{"compound": "Ge1 Se2 Te3 Y6", "space_group": "C2/m", "system": "I-on-Te substitution (site 1 of 2), 1 in 9", "method": "PBEsol", "N(E) within ~0.4 eV of EF [states/eV per atom]": 0.410}